Computed values

Task: estimate the HSE06-D3(BJ)//r²SCAN+rVV10 result for the reaction Cu* + PMe3(g) → Cu(PMe3)* at a top Cu atom (originally bonded to 4 Cl) on (001) facet of CuCl$_{2}$ (simulation cell with a 1.67 nm² cross-section parallel to the surface) (remark: not checked against measurements; a lower magnetic state may exist; a state may be metastable; its electronic state is in doubt).
Answer: ΔE of ligand uptake -0.83 eV